A neutral indium-on-gold antisite defect (11-fold site) in trigonal CoPdAu2In (P3m1) (30-atom cell, from the pure elements) was studied in r²SCAN (remark: doubtful), where its formation energy E_f equals 0.01 eV. A neutral Sr interstitial in Sr2Pd4Sn3As (P-4m2) (30-atom cell, from the pure elements) was studied in optPBE-vdW (remark: doubtful: it includes the strain energy of another functional's geometry), where its formation energy E_f equals 2.59 eV.